{"compound": "Ru(0001) (clean)", "system": "band of the antisymmetric deformation of CH3 bonded to Si (mixed with the antisymmetric deformation of CH3 bonded to Ru and Si; 2 modes per cell) at the reacting site after the step SiHMe3 → SiMe3* + H*, cell area 1.0 nm²", "method": "rev-vdW-DF2", "remark": "such values missed their lab check in r2SCAN+rVV10; the product may have lower forms", "intensity-weighted mean harmonic frequency [cm^-1]": 1400}
{"compound": "a-InGaZnO4, bare surface", "system": "band of the umbrella of CH3 bonded to Al (the higher in wavenumber of 2 such; one mode per cell) at the reacting site before the step AlMe2* → AlMe* + Me* (earlier: AlMe3 monomer dissociates at its bond to Me), cell area 1.2 nm²", "method": "DFT (PBEsol)", "remark": "such values missed their lab check in r2SCAN+rVV10; one small patch, and a learned potential made the glass", "harmonic vibrational wavenumber ν̃ [cm^-1]": 1150}
{"compound": "4H-SiC", "space_group": "P63mc", "system": "Mg on Si's site next to Si on C's site, 4H polytype, charge +3, Cs symmetry, local vibrational mode: the highest of 4, mainly a stretch of C-Si, in a phonon gap", "method": "HSE06 at r²SCAN's lattice", "remark": "its lab check passed, but had no case like this", "ω_harm [cm^-1]": 701}
{"compound": "hydroxylated m-HfO2(-111) surface (OH coverage: 2.3 nm⁻² terminal, 2.3 nm⁻² bridging)", "system": "band of the scissor of CH2 bonded to C and Si (one mode per cell) at the reacting site after the step O-H* + Si(nPr)Cl3 → O-Si(nPr)Cl2* + HCl, cell area 1.3 nm²", "method": "rev-vdW-DF2", "remark": "such values missed their lab check in r2SCAN+rVV10; the product may have lower forms", "harmonic vibrational wavenumber ν̃ [cm^-1]": 1391}
{"compound": "β-Si3N4(0001) (NH2: 6.0 nm⁻², NH: 6.0 nm⁻²)", "system": "band of the less bonded N-H stretch of hydrogen-bonded NH2 bonded to Hf and Si (one mode per cell) at the reacting site after the step N-H* + HfI4 → N-HfI3* + HI, cell area 1.5 nm²", "method": "DFT (PBEsol)", "remark": "such values missed their lab check in r2SCAN+rVV10; the product may have lower forms", "harmonic vibrational wavenumber ν̃ [cm^-1]": 3301}
{"compound": "(2×1)-reconstructed Si(100) surface with each dimer atom capped by a single H", "system": "band of the bend of CH bonded to two C and Si (mixed with the C-C stretch of CH bonded to two C; the 2nd highest in wavenumber of 3 such; one mode per cell) at the reacting site after the step Si-H* + CoCp2 → Si-C5H5* + CoH(C5H5), cell area 1.2 nm²", "method": "r²SCAN+rVV10", "remark": "the product may have lower forms", "harmonic vibrational wavenumber ν̃ [cm^-1]": 1002}
{"compound": "zinc-blende CdTe", "space_group": "F-43m", "system": "Cl on Te's site next to interstitial H, charge 0, Cs symmetry, local vibrational mode: the 3rd highest of 4, a bend or wag of H across its bonds to Cd and Cd", "method": "HSE06 at r²SCAN's lattice", "harmonic wavenumber for a supercell of 64 lattice sites with single-k-point sampling [cm^-1]": 443}
{"compound": "Ge(100)-(2×1), with one H on each dimer atom", "system": "band of the antisymmetric N-C stretch of CH3 bonded to N (3 modes per cell) at the reacting site after the step Ge-H* + Hf(NMe2)4 → Ge-Hf(NMe2)3* + HNMe2, 1.3 nm² cell", "method": "rev-vdW-DF2", "remark": "the product may have lower forms", "intensity-weighted mean harmonic frequency [cm^-1]": 1155}
{"compound": "amorphous SiO2 with 4.1 OH/nm²", "system": "band of the Si-O stretch of O bonded to Hf and Si (mixed with the bend of OH bonded to Hf and Si; the higher in wavenumber of 2 such; one mode per cell) at the reacting site after the step O-H* + O-Hf(OH)3* → (O)2Hf(OH)2* + H2O (earlier: HfCl4 binds at O-H and loses Cl as HCl, then H2O replaces the grafted group's Cl with OH, releasing HCl (three times)), cell area 1.5 nm²", "method": "rev-vdW-DF2", "remark": "such values missed their lab check in r2SCAN+rVV10; one small patch, and a learned potential made the glass; the product may have lower forms", "harmonic vibrational wavenumber ν̃ [cm^-1]": 1051}
{"compound": "zinc-blende ZnS", "space_group": "F-43m, No. 216", "system": "N atom occupying a S lattice site (N_{S}), charge -1, Td symmetry, local vibrational mode: the highest of 2, 3-fold degenerate", "method": "PBEsol at r²SCAN's lattice", "harmonic wavenumber for a supercell of 64 lattice sites with single-k-point sampling [cm^-1]": 548}
{"compound": "α-alumina", "space_group": "R-3c, No. 167", "system": "C-C pair (C_{Al}–C_{Al}), charge +4, Ci symmetry, local vibrational mode: the 2nd highest of 6, shared by the defect's C and C", "method": "PBEsol at r²SCAN's lattice", "remark": "its lab check passed, but had no case like this", "ω_harm [cm^-1]": 1479}
{"compound": "Mo(110) (clean)", "system": "band of the bend of CH bonded to two C and O (mixed with the C-C stretch of CH3 bonded to C; the lower in wavenumber of 2 such; one mode per cell) at the reacting site after the step AlMe2(OiPr) → AlMe(OiPr)* + Me*, cell area 1.1 nm²", "method": "DFT (PBEsol)", "remark": "such values missed their lab check in r2SCAN+rVV10; the product may have lower forms", "harmonic vibrational wavenumber ν̃ [cm^-1]": 1245}
{"compound": "wurtzite aluminum nitride", "system": "Ca-Si pair (Ca_{Al}–Si_{Al}), charge 0, C1 symmetry, local vibrational mode: the only one, mainly a stretch of N-Si", "method": "HSE06 at r²SCAN's lattice", "remark": "may lie within the host's longitudinal optical band", "ω_harm [cm^-1]": 928}
{"compound": "bixbyite scandium oxide", "system": "Mg-H pair (Mg_{Sc}–H_{i}), charge 0, C1 symmetry, local vibrational mode: the 3rd highest of 3, a bend or wag of H across its bond to O", "method": "RPBE at r²SCAN's lattice", "ω_harm [cm^-1]": 950}
{"compound": "hydroxylated (0001) surface of hexagonal La2O3 with 10.0 OH groups per square nanometer", "system": "band of the bend of OH bonded to two La (mixed with the bend of OH bonded to three La; the 2nd highest in wavenumber of 3 such; one mode per cell) at the reacting site before the step O-H* + HfCl4 → O-HfCl3* + HCl, cell area 1.2 nm²", "method": "r²SCAN+rVV10", "remark": "such values missed their lab check in r2SCAN+rVV10; one of several forms of this termination", "harmonic vibrational wavenumber ν̃ [cm^-1]": 631, "vibrational wavenumber in the harmonic approximation with hydrogen exchanged for deuterium [cm^-1]": 466}
{"compound": "Si0.5Ge0.5(100) surface with OH on the dimer Si and H on the dimer Ge, in a zigzag pattern along each row", "system": "band of the antisymmetric deformation of CH3 bonded to N (12 modes per cell) at the reacting site after the step O-H* + Hf(NMe2)4 → O-Hf(NMe2)3* + HNMe2, cell area 1.2 nm²", "method": "rev-vdW-DF2", "remark": "one random arrangement of the alloy; the product may have lower forms", "intensity-weighted mean harmonic frequency [cm^-1]": 1432}
{"compound": "zinc-blende gallium arsenide", "system": "Be-N pair (Be_{Ga}–N_{As}), charge -1, C3v symmetry, local vibrational mode: the highest of 4, shared by the defect's N and Be", "method": "HSE06 at r²SCAN's lattice", "harmonic wavenumber for a supercell of 64 lattice sites with single-k-point sampling [cm^-1]": 551}
{"compound": "rutile tin dioxide", "space_group": "P42/mnm, No. 136", "system": "N-vacancy pair (N_{O}–V_{O}), charge +1, Cs but nearly C2v symmetry, local vibrational mode: the only one", "method": "HSE06 at r²SCAN's lattice", "remark": "its lab check passed, but had no case like this", "ω_harm [cm^-1]": 842}
{"compound": "wurtzite gallium nitride", "system": "P-S pair (P_{N}–S_{N}), charge +1, C1 symmetry, local vibrational mode: the highest of 3, in a phonon gap", "method": "HSE06 at r²SCAN's lattice", "remark": "its lab check passed, but had no case like this", "ω_harm [cm^-1]": 498}
{"compound": "CuAu-I ordered GaInAs2", "system": "vacancy-H pair (V_{Ga}–H_{i}), In and Ga in alternate (001) planes (the real alloy is mostly random), charge -2, Cs symmetry, local vibrational mode: the highest of 3, mainly a stretch of As-H", "method": "PBEsol at r²SCAN's lattice", "harmonic wavenumber for a supercell of 64 lattice sites with single-k-point sampling [cm^-1]": 2057}
{"compound": "cubic indium oxide", "system": "Si-vacancy pair (Si_{In}–V_{O}), charge +3, C1 symmetry, local vibrational mode: the 3rd highest of 4, mainly a stretch of O-Si", "method": "HSE06 at r²SCAN's lattice", "remark": "its lab check passed, but had no case like this", "ω_harm [cm^-1]": 781}
{"compound": "HfSiO4", "space_group": "I41/amd", "system": "Al on Si's site next to F on O's site, charge 0, Cs symmetry, local vibrational mode: the only one, in a phonon gap", "method": "r2SCAN meta-GGA", "remark": "its lab check passed, but had no case like this; may lie within the host's longitudinal optical band", "ω_harm [cm^-1]": 585}
{"compound": "Ir(111) (clean)", "system": "band of the antisymmetric C-H stretch of CH2 bonded to C and Ir (one mode per cell) at the reacting site after the step ZnEt2 → ZnEt* + Et*, cell area 1.0 nm²", "method": "DFT (PBEsol)", "remark": "such values missed their lab check in r2SCAN+rVV10; the product may have lower forms", "harmonic vibrational wavenumber ν̃ [cm^-1]": 2995}
{"compound": "B1 magnesium oxide", "system": "B-vacancy pair (B_{Mg}–V_{O}), charge 0, Cs symmetry, local vibrational mode: the 2nd highest of 2, an asymmetric O-B-O stretch", "method": "RPBE at r²SCAN's lattice", "remark": "its lab check passed, but had no case like this; may lie within the host's longitudinal optical band", "ω_harm [cm^-1]": 749}